With DFT-PBEsol, we obtain for CoNiGeSi [Pm] (under uniaxial strain of -0.8% in the [100] direction) an electronic density of states near the Fermi level (within about 0.2 eV) of 0.335 states/eV per atom, an energy difference ΔE with respect to the unstrained lattice of 0.334 meV atom⁻¹ and an axial stress under uniaxial loading (tensile positive) of -0.869 GPa.
With DFT-PBE, we obtain for the Li-Pt-Pd compound LiPt6Pd [P4/mmm] (under uniaxial strain of -3% in the [001] direction) a ⟨ε_⊥⟩ of 1.183 %.